Formula; Symmetry; Functional; Result
CoIn3Sr2; P63/mmc; r2SCAN; "average partial charge on strontium by Bader partitioning 1.27 e; average partial charge on cobalt by Bader partitioning -0.44 e; average partial charge on indium by Bader partitioning -0.70 e"
CsF6MoV; Imma; r2SCAN+U; CBM effective mass 1.70 m₀